First-principles data

Q: What does HSE06 on r2SCAN+rVV10 geometries give for polar orthorhombic (Pca21) HfO2 with Zr on 50% of the cation sites, with the dopants filling adjacent cation planes in turn, normal to the polar phase's c axis (stress-free, Hf16Zr16O64 cell, lowest unconstrained path found for polarization reversal in 32 formula units) (remark: not checked against measurements)?
A: The switching barrier is 68.2 meV per formula unit.

Task: estimate the r2SCAN+rVV10 result for wurtzite GaN ((0001) film at -2% biaxial strain, uniform polarization reversal through the layered hexagonal structure) (remark: not checked against measurements).
Answer: switching barrier 705.4 meV per formula unit

Q: What does r2SCAN meta-GGA give for wurtzite Al0.75Sc0.25N with Ga on 8.33% of the cation sites ((0001) film at +1% biaxial strain, one quasi-random Al32Sc12Ga4N48 cell, lowest unconstrained path found for polarization reversal in 48 formula units) (remark: not checked against measurements)?
A: The switching barrier is 68.9 meV per formula unit.

Task: estimate the DFT (PBEsol) result for Pca2_1 Hf0.5Zr0.5O2:Si with 6.25% Si on the cation sublattice and 3.12% uncompensated O vacancies on the O sublattice (unstressed, a single quasi-random Hf15Zr15Si2O62 supercell, uniform P reversal in which polar and spacer layers trade places) (remark: not checked against measurements; the polar phase is strongly distorted).
Answer: switching barrier 37.1 meV per formula unit, energy of the reversed state relative to the start, with the dopants left in place 22.2 meV per formula unit and spontaneous polarization (half the charge switched along c) 38.7 μC/cm²

Q: What does HSE06 on r2SCAN+rVV10 geometries give for polar orthorhombic (Pca21) ZrO2 with Ce on 12.5% of the cation sites (stress-free, one quasi-random Zr28Ce4O64 cell, uniform polarization reversal through the tetragonal structure) (remark: not checked against measurements)?
A: The switching barrier is 24.3 meV per formula unit.

Task: estimate the r2SCAN+rVV10 result for lanthanum-doped Hf0.5Zr0.5O2 in the polar Pca2_1 phase, La on 6.25% of cation sites with compensating V_O on 1.56% of O sites (biaxially strained (+3%) (001) film, single Hf15Zr15La2O63 SQS, coherent polarization reversal, O-crossing path through Pbcm (cation planes traversed)) (remark: not checked against measurements).
Answer: switching barrier 153.3 meV per formula unit, energy of the reversed state relative to the start, with the dopants left in place 8.9 meV per formula unit and spontaneous polarization (half the charge switched along c) 72.1 μC/cm²

Q: What does HSE06 on r2SCAN+rVV10 geometries give for magnesium-doped ZrO2 in the polar Pca2_1 phase, Mg on 6.25% of cation sites with compensating V_O on 3.12% of O sites (unstressed, a single quasi-random Zr30Mg2O62 supercell, uniform P reversal in which polar and spacer layers trade places) (remark: not checked against measurements)?
A: The switching barrier is 28.7 meV per formula unit.

Q: What does r2SCAN+rVV10 give for polar orthorhombic (Pca21) ZrO2 with Sc on 6.25% of the cation sites and Nb on 6.25% of the cation sites (unstressed, a single quasi-random Zr28Sc2Nb2O64 supercell, uniform P reversal in which polar and spacer layers trade places) (remark: not checked against measurements; another path to the same state is lower)?
A: The switching barrier is 94.1 meV per formula unit.